First-principles data

carbon (Fd3̄m, No. 227), interstitial H at the 90° Shockley partial, Burgers vector 1/6⟨112⟩, line along ⟨110⟩, glide plane (111), core structure: glide set, with the double-period reconstruction, one defect per 10.1 Å of line / r²SCAN / dNN(H) at the dislocation core, q = 0: 1.19 Å / Loewdin partial charge of the hydrogen atom at the dislocation core, for overall defect charge 0: 0.19 e / Hirshfeld moment on the H atom at the dislocation core (q = 0): 0.05 Bohr magnetons / separation between the most favourable binding site and the centre of the dislocation core in charge state 0: 1.7 Å / excess Voronoi volume of its most stable site in the clean dislocation core, for charge state 0: 7.6 %